Simulation summary

compound  space group  case  theory  remark  result  observed
CdGa2GeN4  Pmn21  temperature: 300  r²SCAN+rVV10  -  lattice thermal conductivity κL in the c direction at 300 K from the phonon BTE with the r2SCAN functional 49.21 W m-1 K-1  -
LaSmZr2O7  Imma  -  HSE06 hybrid DFT  4f levels left out  calculated energy gap 5.18 eV  -
RbDyP2O7  P21/c  -  HSE06 hybrid DFT  4f levels left out  calculated min. direct gap 6.90 eV; calculated band gap including spin-orbit coupling 6.84 eV  -
ZnAl2GeN4  I-42m  -  HSE06 hybrid DFT  -  formation energy -0.87 eV atom⁻¹  -
GeW2S6  P-3m1  -  r²SCAN+rVV10  -  shear modulus 37 GPa; Young's modulus E 90 GPa  -
Zr5Al4 (10-10) surface  P63/mcm  -  r2SCAN meta-GGA  -  workfunction 4.46 eV  -
IrSbTe  P213  temperature: 900, bands: hse06, carriers: holes, doping: 19  phonons at Γ and the response to a field (r²SCAN)  -  total (electronic + ionic) dielectric constant passed to AMSET 23.3; effective polar phonon energy 24 meV  -
CaAu2O4  I41/a  -  r2SCAN meta-GGA  -  shear modulus 53.2 GPa; Young's modulus E 138 GPa  -
Lu4Mo5Re3  R-3m  -  r2SCAN meta-GGA  -  formation energy -0.11 eV atom⁻¹  -
RhBO3 (21-30) surface  P63/m  -  r2SCAN meta-GGA  may be polar  surface formation energy 1.41 J/m2  -
ZnB2S4  I-4  -  G0W0@r²SCAN (with r²SCAN's spin-orbit coupling added)  -  calculated min. direct gap (G0W0, incl. SOC) 4.12 eV; calculated energy of the minimum direct gap above Eg in G₀W₀ with SO coupling 0.00 eV  -
NaBO2  R-3c  -  r2SCAN meta-GGA  -  volumetric mass density 1.57 g/cm3; ΔE vs. competing phases 98 meV atom⁻¹; energy of cohesion 5.57 eV atom⁻¹  NaBO2 (hexagonal, R-3c): density = 2.464 g/cm³
half-Heusler TaRuSb  -  -  r2SCAN meta-GGA  -  volumetric mass density 11.51 g/cm3; ΔE vs. competing phases -134 meV atom⁻¹; energy of cohesion 6.06 eV atom⁻¹  -
BaCu2GeSe4  P3121  -  r²SCAN's bands fitted to HSE06's (with spin-orbit coupling)  -  energy gap Eg of the band structure used, at the HSE06+SOC level 1.60 eV  -
AgAl5  P63/mmc  -  r2SCAN meta-GGA  -  shear modulus 33 GPa; Young's modulus E 90 GPa  -
SnSi5  P-3m1  temperature: 300  Boltzmann equation in PET-MAD, on a structure that the potential relaxed and DFT didn't  -  directionally averaged lattice contribution to the thermal conductivity at 300 K (MLFF + BTE) 32.65 W m-1 K-1; lattice contribution to the thermal conductivity at 300 K, maximum over all directions (Boltzmann transport, machine-learnt potential) 42.72 W m-1 K-1; smallest principal value of the MLIP-based BTE lattice thermal conductivity tensor at 300 K 12.50 W m-1 K-1; κL,max/κL,min at 300 K (MLIP, BTE) 3.42; average isotopically pure lattice thermal conductivity at 300 K (BTE, machine-learning potential) 35.57 W m-1 K-1; avg. phonon linewidth/frequency (300 K, BTE, ML potential) 0.34 %  -
HfTi2Cu  P4/mmm  -  r2SCAN meta-GGA  -  volumetric mass density 8.23 g/cm3; ΔE vs. competing phases 165 meV atom⁻¹; energy of cohesion 4.84 eV atom⁻¹; density of states at the Fermi energy 1.04 per eV per atom  -
ScNbSe2  P-6m2  -  r2SCAN meta-GGA  -  total magnetic moment per atom 0.00 Bohr magnetons per atom  -
SrCu2Ga8 (114) surface  I4/mmm  -  r2SCAN meta-GGA  -  workfunction 4.09 eV  -
Sr8TiSb  P4/nmm  wavelength: 555, thickness: 10  r2SCAN meta-GGA  -  smallest principal value of ħω_p 0.27 eV; median-to-maximum ratio of the plasma frequencies along the three principal axes 1; width of the transparency window above the lowest plasmon 0.00 eV; 555 nm reflectivity 60 %; localised surface plasmon Q factor (−ε1/ε2) for 555 nm light 1.05; L* colour parameter 82  -
Os3Te2Se4  Pbca  -  r²SCAN+rVV10  -  volume per atom 19.2 A^3/atom  -
ZnMoN2  P63mc  (20-23) surface  r2SCAN meta-GGA  may be polar  surface formation energy 2.15 J/m2  -
AgScGeSe3  R3m  -  r2SCAN meta-GGA  -  volumetric mass density 5.36 g/cm3; ΔE vs. competing phases 58 meV atom⁻¹; energy of cohesion 3.95 eV atom⁻¹  -
Cs2NiTe2  Pbam  -  r²SCAN+rVV10  -  compression modulus 26 GPa  -